| Formula | Symmetry | Case | Theory | Remark | Heat of formation [eV/atom] |
|---|---|---|---|---|---|
| O6 Pb2 Sc1 Ta1 | Amm2 | - | DFT-PBEsol | doubtful: it includes the strain energy of another functional's geometry | -2.48 |
| ordered Ga0.625Al0.375N | Cm | Cm ordering, 50% unlike pairs | DFT (LDA) | doubtful: it includes the strain energy of another functional's geometry | -1.07 |